Computed values

crystal & symmetry & method & remark & energy of mixing from V2MoPd and W2MoPd in the P4/nmm structure [meV/atom] \\
\hline
VW$_{7}$Mo$_{4}$Pd$_{4}$ & No. 107 & r2SCAN+SOC & doubtful: it includes the strain energy of another functional's geometry & 6.459 \\